Simulation summary

crystal, symmetry, case, method, remark, mean electron effective mass [m_e], expt.
AlInSe3, No. 9, -, DFT (PBEsol), -, 0.16, -
InGaAl2P3As, Cm, -, PW91, -, 0.11, -
AgSe2Y, No. 156, -, DFT-LDA, doubtful, 0.72, -
Ba2O6PbZr, No. 225, -, DFT (PBE), -, 0.37, -
Ge2O8SiSn, No. 5, -, DFT (PBE), -, 0.57, -
beta-ClNZr, -, "atomically thin sheet, 2 ML", r²SCAN+rVV10, -, 0.54, -
BiSbSTe2, -, sheet, PBE+D3(BJ), -, 0.10, -
orthorhombic GeS, Pnma, "sheet, 3 layers", vdW-DF-C09, -, 2.13, -
CsGaS2-mC16, C2/c, -, r2SCAN meta-GGA, doubtful, 0.33, -
beta-Al2O5Ti, -, -, r2SCAN meta-GGA, -, 2.57, -
SSe3Tl3V, No. 160, -, DFT (PBEsol), doubtful, 1.35, -
Ga5P2Sb3, No. 44, -, r2SCAN meta-GGA, -, 0.06, -
3R-MoS2, -, -, DFT-LDA, -, 0.60, "MoS2 (P63/mmc): electron mass = 0.85 m_e (approximate, electron-doped surface layer, density of order 1e13 cm-2, ARPES)"
MgSn3O4, Amm2, -, RPBE+D3, -, 0.31, -
TlGaSe2, I4/mcm, -, r2SCAN meta-GGA, -, 0.37, -
HfS4Zr, No. 12, -, GLLB-SC, doubtful, 0.72, -
InSc3Al2N6, Cm, -, DFT (PBE), -, 0.35, -
Ga2InN6Y3, No. 8, -, DFT (PBEsol), -, 0.17, -
NaLiCoAlO4, Cm, -, DFT (PBE), doubtful, 1.73, -
AsNa3S2Se2, No. 4, -, revTPSS, -, 0.50, -
Bi2Sb2Se3Te3, No. 8, -, DFT (PBE), -, 0.14, -
BiSbTe3, C2/m, -, GLLB-SC, -, 0.12, -
CrNa2O4, No. 63, -, DFT (PBE), doubtful, 4.04, -
Sb2SeTe2, No. 6, "atomically thin sheet, 1 ML", DFT-LDA, -, 0.10, -
Pb3Cd2S3Te2, R3m, -, DFT (PBEsol), -, 0.20, -
S3SeTe4Zn8, No. 119, -, DFT (PBEsol), -, 0.11, -
Ga5InTe6, No. 8, -, DFT-LDA, -, 0.12, -
hexagonal GaS, -, "atomically thin sheet, 1 ML", r²SCAN+rVV10, -, 0.56, -
Al4GaN8Sc3, No. 166, -, DFT (PBEsol), -, 0.37, -
Ni2Cl3Br, C2/m, "sheet, 1 layer", DFT-LDA, -, 1.81, -
BiSScTe2, No. 160, "atomically thin sheet, 1 ML", revPBE, -, 0.15, -
C6Si5Sn, No. 6, -, DFT (PBEsol), -, 0.29, -